| formula | space group | case | method | remark | result |
|---|---|---|---|---|---|
| RhBi3 | Pnma | r2SCAN structure, axes b < a < c | PBEsol + Boltzmann transport with a constant mean free path | the same calculation in r2SCAN missed its lab check; without dispersion, so weakly bound layers or chains may lie too far apart; the mean Hall coefficient's sign depends on the scattering that is assumed; so anisotropic that a polycrystal's value can lie far from the mean | ordinary weak-field Hall coefficient at 295 K (negative if electron-like) (field along a) 1.36 ×10⁻¹⁰ m³/C; ordinary weak-field Hall coefficient at 295 K (negative if electron-like) (field along b) 1.48 ×10⁻¹⁰ m³/C; ordinary weak-field Hall coefficient at 295 K (negative if electron-like) (field along c) 4.78 ×10⁻¹⁰ m³/C; ordinary weak-field Hall coefficient at 295 K (negative if electron-like) (averaged over directions) 2.54 ×10⁻¹⁰ m³/C |
| CaMgPb | Pnma | structure optimized with r2SCAN, axes chosen so that c > a > b | r²SCAN + spin-orbit coupling + Boltzmann transport with a constant mean free path | the same calculation in r2SCAN missed its lab check; its Fermi surface is small, so slight doping could change this greatly | ordinary weak-field Hall coefficient at 295 K (negative if electron-like) (field along a) -56.2 ×10⁻¹⁰ m³/C; ordinary weak-field Hall coefficient at 295 K (negative if electron-like) (field along b) -20.1 ×10⁻¹⁰ m³/C; ordinary weak-field Hall coefficient at 295 K (negative if electron-like) (field along c) -1.75 ×10⁻¹⁰ m³/C; ordinary weak-field Hall coefficient at 295 K (negative if electron-like) (averaged over directions) -26.0 ×10⁻¹⁰ m³/C |
| Nb5Ge3 | P6_3/mcm | at the r2SCAN equilibrium geometry | r²SCAN + Boltzmann transport with a constant mean free path | this method missed its lab check; the mean Hall coefficient's sign depends on the scattering that is assumed | ordinary weak-field Hall coefficient at 295 K (negative if electron-like) (field along a) 10.1 ×10⁻¹⁰ m³/C; ordinary weak-field Hall coefficient at 295 K (negative if electron-like) (field along c) -9.31 ×10⁻¹⁰ m³/C; ordinary weak-field Hall coefficient at 295 K (negative if electron-like) (averaged over directions) 3.62 ×10⁻¹⁰ m³/C |
| TaRh2 | Pnma | r2SCAN structure, axes b < a < c | PBEsol + Boltzmann transport with a constant mean free path | the same calculation in r2SCAN missed its lab check | ordinary weak-field Hall coefficient at 295 K (negative if electron-like) (field along a) 3.56 ×10⁻¹⁰ m³/C; ordinary weak-field Hall coefficient at 295 K (negative if electron-like) (field along b) 7.26 ×10⁻¹⁰ m³/C; ordinary weak-field Hall coefficient at 295 K (negative if electron-like) (field along c) 10.1 ×10⁻¹⁰ m³/C; ordinary weak-field Hall coefficient at 295 K (negative if electron-like) (averaged over directions) 6.97 ×10⁻¹⁰ m³/C |
| alpha-ThSi2-type LaSi2 | I4_1/amd | at the r2SCAN equilibrium geometry | r²SCAN + spin-orbit coupling + Boltzmann transport with a constant mean free path | the same calculation in r2SCAN missed its lab check | ordinary weak-field Hall coefficient at 295 K (negative if electron-like) (field along a) -3.19 ×10⁻¹⁰ m³/C; ordinary weak-field Hall coefficient at 295 K (negative if electron-like) (field along c) 2.06 ×10⁻¹⁰ m³/C; ordinary weak-field Hall coefficient at 295 K (negative if electron-like) (averaged over directions) -1.44 ×10⁻¹⁰ m³/C |
| Lu5Pt3 | P63/mcm | r2SCAN structure | LAK + Boltzmann transport with a constant relaxation time | the same calculation in r2SCAN missed its lab check on Hall coefficients for a constant mean free path; a component's sign depends on the scattering that is assumed | ordinary weak-field Hall coefficient at 295 K (negative if electron-like) (field along a) 2.82 ×10⁻¹⁰ m³/C; ordinary weak-field Hall coefficient at 295 K (negative if electron-like) (field along c) 0.617 ×10⁻¹⁰ m³/C; ordinary weak-field Hall coefficient at 295 K (negative if electron-like) (averaged over directions) 2.08 ×10⁻¹⁰ m³/C |
| Y2Au2Sn | P4_2/mnm | at the r2SCAN equilibrium geometry | LAK + Boltzmann transport with a constant relaxation time | the same calculation in r2SCAN missed its lab check on Hall coefficients for a constant mean free path; so anisotropic that a polycrystal's value can lie far from the mean | ordinary weak-field Hall coefficient at 295 K (negative if electron-like) (field along a) -3.18 ×10⁻¹⁰ m³/C; ordinary weak-field Hall coefficient at 295 K (negative if electron-like) (field along c) 3.94 ×10⁻¹⁰ m³/C; ordinary weak-field Hall coefficient at 295 K (negative if electron-like) (averaged over directions) -0.803 ×10⁻¹⁰ m³/C |
| Al3Ir | P6_3/mmc | at the r2SCAN equilibrium geometry | r²SCAN + Boltzmann transport with a constant relaxation time | this method missed its lab check on Hall coefficients for a constant mean free path; a component's sign depends on the scattering that is assumed | ordinary weak-field Hall coefficient at 295 K (negative if electron-like) (field along a) 10.1 ×10⁻¹⁰ m³/C; ordinary weak-field Hall coefficient at 295 K (negative if electron-like) (field along c) 21.9 ×10⁻¹⁰ m³/C; ordinary weak-field Hall coefficient at 295 K (negative if electron-like) (averaged over directions) 14.1 ×10⁻¹⁰ m³/C |
| Zr5Pb3 | P6_3/mcm | at the r2SCAN equilibrium geometry | r²SCAN + spin-orbit coupling + Boltzmann transport with a constant relaxation time | the same calculation in r2SCAN missed its lab check on Hall coefficients for a constant mean free path; a component's sign depends on the scattering that is assumed | ordinary weak-field Hall coefficient at 295 K (negative if electron-like) (field along a) 1.43 ×10⁻¹⁰ m³/C; ordinary weak-field Hall coefficient at 295 K (negative if electron-like) (field along c) 13.5 ×10⁻¹⁰ m³/C; ordinary weak-field Hall coefficient at 295 K (negative if electron-like) (averaged over directions) 5.47 ×10⁻¹⁰ m³/C |
| SrSn4 | Cmcm | relaxed using the r2SCAN functional, a the shortest axis and b the longest | r²SCAN + spin-orbit coupling + Boltzmann transport with a constant relaxation time | the same calculation in r2SCAN missed its lab check on Hall coefficients for a constant mean free path | ordinary weak-field Hall coefficient at 295 K (negative if electron-like) (field along a) 0.457 ×10⁻¹⁰ m³/C; ordinary weak-field Hall coefficient at 295 K (negative if electron-like) (field along b) 1.52 ×10⁻¹⁰ m³/C; ordinary weak-field Hall coefficient at 295 K (negative if electron-like) (field along c) -1.22 ×10⁻¹⁰ m³/C; ordinary weak-field Hall coefficient at 295 K (negative if electron-like) (averaged over directions) 0.252 ×10⁻¹⁰ m³/C |
| Sr2Pd | Pnma | structure optimized with r2SCAN, axes chosen so that c > a > b | PBEsol + Boltzmann transport with a constant relaxation time | the same calculation in r2SCAN missed its lab check on Hall coefficients for a constant mean free path | ordinary weak-field Hall coefficient at 295 K (negative if electron-like) (field along a) -8.68 ×10⁻¹⁰ m³/C; ordinary weak-field Hall coefficient at 295 K (negative if electron-like) (field along b) -7.83 ×10⁻¹⁰ m³/C; ordinary weak-field Hall coefficient at 295 K (negative if electron-like) (field along c) -18.2 ×10⁻¹⁰ m³/C; ordinary weak-field Hall coefficient at 295 K (negative if electron-like) (averaged over directions) -11.6 ×10⁻¹⁰ m³/C |
| Pd5InSe | P4/mmm | r2SCAN structure | LAK + Boltzmann transport with a constant relaxation time | the same calculation in r2SCAN missed its lab check on Hall coefficients for a constant mean free path | ordinary weak-field Hall coefficient at 295 K (negative if electron-like) (field along a) -4.05 ×10⁻¹⁰ m³/C; ordinary weak-field Hall coefficient at 295 K (negative if electron-like) (field along c) -1.02 ×10⁻¹⁰ m³/C; ordinary weak-field Hall coefficient at 295 K (negative if electron-like) (averaged over directions) -3.04 ×10⁻¹⁰ m³/C |
| ZrTiAs | I4/mmm | at the r2SCAN equilibrium geometry | HSE06 + Boltzmann transport with a constant relaxation time | the same calculation in r2SCAN missed its lab check on Hall coefficients for a constant mean free path; so anisotropic that a polycrystal's value can lie far from the mean | ordinary weak-field Hall coefficient at 295 K (negative if electron-like) (field along a) 15.0 ×10⁻¹⁰ m³/C; ordinary weak-field Hall coefficient at 295 K (negative if electron-like) (field along c) 0.867 ×10⁻¹⁰ m³/C; ordinary weak-field Hall coefficient at 295 K (negative if electron-like) (averaged over directions) 10.3 ×10⁻¹⁰ m³/C |
| Lu2Ni12As7 | P-6 | at the r2SCAN equilibrium geometry | LAK + Boltzmann transport with a constant relaxation time | the same calculation in r2SCAN missed its lab check on Hall coefficients for a constant mean free path; so anisotropic that a polycrystal's value can lie far from the mean | ordinary weak-field Hall coefficient at 295 K (negative if electron-like) (field along a) 3.52 ×10⁻¹⁰ m³/C; ordinary weak-field Hall coefficient at 295 K (negative if electron-like) (field along c) 15.0 ×10⁻¹⁰ m³/C; ordinary weak-field Hall coefficient at 295 K (negative if electron-like) (averaged over directions) 7.34 ×10⁻¹⁰ m³/C |
| C15 YIr2 | - | at the r2SCAN equilibrium geometry | LAK + Boltzmann transport with a constant relaxation time | the same calculation in r2SCAN missed its lab check on Hall coefficients for a constant mean free path; the mean Hall coefficient's sign depends on the scattering that is assumed | ordinary weak-field Hall coefficient at 295 K (negative if electron-like) -2.08 ×10⁻¹⁰ m³/C |
| tetragonal BaNi2P4 | - | at the r2SCAN equilibrium geometry | r²SCAN + Boltzmann transport with a constant mean free path | this method missed its lab check | ordinary weak-field Hall coefficient at 295 K (negative if electron-like) (field along a) 4.66 ×10⁻¹⁰ m³/C; ordinary weak-field Hall coefficient at 295 K (negative if electron-like) (field along c) 4.68 ×10⁻¹⁰ m³/C; ordinary weak-field Hall coefficient at 295 K (negative if electron-like) (averaged over directions) 4.67 ×10⁻¹⁰ m³/C |
| Zr3Cu2Zn | Fd-3m | at the r2SCAN equilibrium geometry | HSE06 + Boltzmann transport with a constant mean free path | the same calculation in r2SCAN missed its lab check | ordinary weak-field Hall coefficient at 295 K (negative if electron-like) -2.06 ×10⁻¹⁰ m³/C |
| Mg4Rh7As6 | Im-3m | at the r2SCAN equilibrium geometry | r²SCAN + Boltzmann transport with a constant mean free path | this method missed its lab check; the bands' parts of the mean Hall coefficient nearly cancel, so unequal scattering could change even its sign | ordinary weak-field Hall coefficient at 295 K (negative if electron-like) 2.02 ×10⁻¹⁰ m³/C |
| MnP-type ZrTe | - | relaxed using the r2SCAN functional, b the shortest axis and a the longest | LAK + Boltzmann transport with a constant relaxation time | the same calculation in r2SCAN missed its lab check on Hall coefficients for a constant mean free path | ordinary weak-field Hall coefficient at 295 K (negative if electron-like) (field along a) -14.3 ×10⁻¹⁰ m³/C; ordinary weak-field Hall coefficient at 295 K (negative if electron-like) (field along b) 17.3 ×10⁻¹⁰ m³/C; ordinary weak-field Hall coefficient at 295 K (negative if electron-like) (field along c) -13.6 ×10⁻¹⁰ m³/C; ordinary weak-field Hall coefficient at 295 K (negative if electron-like) (averaged over directions) -3.53 ×10⁻¹⁰ m³/C |
| LuPt2Si | Pnma | r2SCAN structure, axes c < b < a | r²SCAN + Boltzmann transport with a constant mean free path | this method missed its lab check | ordinary weak-field Hall coefficient at 295 K (negative if electron-like) (field along a) -2.63 ×10⁻¹⁰ m³/C; ordinary weak-field Hall coefficient at 295 K (negative if electron-like) (field along b) -6.27 ×10⁻¹⁰ m³/C; ordinary weak-field Hall coefficient at 295 K (negative if electron-like) (field along c) -2.01 ×10⁻¹⁰ m³/C; ordinary weak-field Hall coefficient at 295 K (negative if electron-like) (averaged over directions) -3.64 ×10⁻¹⁰ m³/C |
| BaIr2Si2 | P2_1/c | relaxed using the r2SCAN functional, b the shortest axis and a the longest | r²SCAN + Boltzmann transport with a constant relaxation time | this method missed its lab check on Hall coefficients for a constant mean free path; so anisotropic that a polycrystal's value can lie far from the mean | ordinary weak-field Hall coefficient at 295 K (negative if electron-like) (averaged over directions) 1.70 ×10⁻¹⁰ m³/C |
| LiPt | P-6m2 | at the r2SCAN equilibrium geometry | r²SCAN + Boltzmann transport with a constant relaxation time | this method missed its lab check on Hall coefficients for a constant mean free path; the mean Hall coefficient's sign depends on the scattering that is assumed; so anisotropic that a polycrystal's value can lie far from the mean | ordinary weak-field Hall coefficient at 295 K (negative if electron-like) (field along a) -0.654 ×10⁻¹⁰ m³/C; ordinary weak-field Hall coefficient at 295 K (negative if electron-like) (field along c) 2.17 ×10⁻¹⁰ m³/C; ordinary weak-field Hall coefficient at 295 K (negative if electron-like) (averaged over directions) 0.288 ×10⁻¹⁰ m³/C |
| Pd5GaP | P4/mmm | at the r2SCAN equilibrium geometry | PBEsol + Boltzmann transport with a constant mean free path | the same calculation in r2SCAN missed its lab check; the lattice has imaginary phonons at 295 K in one or more functionals; the mean Hall coefficient's sign depends on the scattering that is assumed | ordinary weak-field Hall coefficient at 295 K (negative if electron-like) (field along a) -3.65 ×10⁻¹⁰ m³/C; ordinary weak-field Hall coefficient at 295 K (negative if electron-like) (field along c) -1.95 ×10⁻¹⁰ m³/C; ordinary weak-field Hall coefficient at 295 K (negative if electron-like) (averaged over directions) -3.08 ×10⁻¹⁰ m³/C |
| Zr7P4 | C2/m | relaxed using the r2SCAN functional, b the shortest axis and a the longest | r²SCAN + Boltzmann transport with a constant mean free path | this method missed its lab check; the mean Hall coefficient's sign depends on the scattering that is assumed; the bands' parts of the mean Hall coefficient nearly cancel, so unequal scattering could change even its sign; so anisotropic that a polycrystal's value can lie far from the mean | ordinary weak-field Hall coefficient at 295 K (negative if electron-like) (averaged over directions) -1.01 ×10⁻¹⁰ m³/C |